crystal; symmetry; case; method; remark; result; experimental value
W3MoO12; P4; -; PET-OMAD-S (machine-learned potential); -; cell volume per atom 13.6 Å³ per atom; -
MoSeTe; P-6m2; +1.5% biaxial strain in the (0001) plane, other dimensions held; LDA; -; CBM effective mass 0.67 m_0; -
BeCd3S2Se2; P3m1; +1% biaxial strain in the (11-20) plane, other dimensions held; PBEsol; -; CBM effective mass 0.12 m_0; -
Fe2MnNi12Pd; R-3m; -; optB88-vdW; doubtful: it includes the strain energy of another functional's geometry; formation energy from the elements -0.03 eV per atom; -
C7GeSi8; Pm; +1.5% uniaxial strain along [010]; PBEsol; -; cell volume per atom 11.5 Å³ per atom; -
O2PbSeTi; P4/mmm; -; PBE; -; cell volume per atom 16.9 Å³ per atom; -
N6Sc5Y; P-3m1; -2.4% biaxial strain in the (0001) plane; PBE; -; DOS within ~0.4 eV of EF 0.043 states/eV per atom; -
BaO2SV; Pmm2; +2.25% uniaxial strain along [010]; r2SCAN; -; "DOS within ~0.2 eV of EF 0.293 states/eV per atom; near-EF spin polarization 99.00 %; largest atomic spin magnetic moment 1.000 μ_B"; -
Fe2Ge4O14Pd3; P321; -; PBE+U; -; "cell length a 8.204 angstrom; unit-cell parameter c 4.870 angstrom"; -
CoPt; R-3m; -; LDA; -; "theoretical density 16.50 g cm⁻³; nearest-neighbor distance averaged over all atoms 2.600 angstrom; cell length a 2.650 angstrom; unit-cell parameter c 12.61 angstrom; mean bond length between the Co site and its 12 nearest neighbours 2.625 angstrom"; CoPt (phase not stated): density = 15.7 g/cm³ (X-ray density)
Cr3PtN; Pm-3m; +3.6% biaxial strain in the (111) plane; PBEsol; -; "DOS within ~0.2 eV of EF 1.358 states/eV per atom; near-EF spin polarization 4.86 %; largest atomic spin magnetic moment 0.483 μ_B"; -
CGeSi4; Imm2; -; PET-MAD-S 1.6 (machine-learned potential); -; cell volume per atom 16.7 Å³ per atom; -